{"formula": "chlorinated m-HfO2(-111) (2.3 terminal Cl/nm², 6.9 bridging Cl/nm²)", "case": "reaction Cl* + Hf(NEtMe)4 → NEtMe* + HfCl(NEtMe)3 (Hf(NEtMe)4 = tetrakis(ethylmethylamido)hafnium), slab cell with a surface area of 1.31 nm²", "xc": "optB88-vdW//r2SCAN+rVV10", "remark": "not checked against measurements; includes the strain of a crowded layer", "final-state energy with products adsorbed, relative to reactants at infinite separation [eV]": -1.04, "energy of the separated products relative to the separated reactants [eV]": -0.01, "by-product desorption energy [eV]": 1.03}